At the r2SCAN meta-GGA level, S (sulfur) in Pm-3m shows an electronic density of states near the Fermi level (within about 0.2 eV) of 0.423 states/eV per atom and a ⟨vF⟩ of 15.58 10⁵ m/s.

According to GGA-PBEsol, a (010) slab of Cd3SeTe2 in Imm2 (20.6 Å film) has an E_vac − E_CBM of 4.55 eV.

At the GGA-PBE level, NbMoN2 in P6_3/mmc shows an electronic density of states near the Fermi level (within about 0.2 eV) of 0.353 states/eV per atom.

At the r2SCAN meta-GGA level, a substitutional Ga impurity at the Al site in Ti3Al (trititanium aluminide) in P6_3/mmc (1 in 6) shows a lattice constant a of 5.743 Å, a unit-cell edge length c of 4.630 Å, a mean distance between the dopant and its 12 nearest neighbours of 2.847 Å and a change in cell volume per atom of -0.371 %.